r2SCAN meta-GGA run on BaPdGa2Ge (space group No. 107) finished: unscreened free-carrier plasma energy ħω_p = 5.21 eV, smallest principal value of unscreened ħω_p = 4.19 eV, lowest plasmon energy = 12.20 eV, localized surface plasmon resonance quality factor −ε1/ε2 at 633 nm = 0.13, solar absorptance αs (opaque) = 42 %, visible light transmittance of a 10 nm film = 27 %
r2SCAN meta-GGA run on BaMg2Ru2O7 (space group No. 139) finished: density of states at the Fermi level = 0.15 per eV per atom